Simulation summary

* HfO₂/SiO₂ on (001) Si₀.₇₅Ge₀.₂₅ coherently strained to silicon, added Sb atom (bonded to 1 O at 2.02 Å, 1 Si at 2.56 Å and 1 Ge at 2.58 Å; 0.3 Å into the Si0.75Ge0.25 from the Si0.75Ge0.25/SiO2 interface at the channel's upper face) at a Si dangling bond (backed by one Ge, one O and one Si) with Sb in place of the Si (charge 0; 0.3 Å into the Si0.75Ge0.25 from the Si0.75Ge0.25/SiO2 interface at the channel's upper face) in a stack: r²SCAN ΔSCF on HSE06 geometries (remark: atoms' shifts narrowly missed their lab check; one small model of the interface; the alloy is an ordered stand-in) E_B(Sb 3d, solid, from Si₀.₇₅Ge₀.₂₅ VBM) − E_B(Sb 3d, SbH₃ gas, from E_vac) -6.96 eV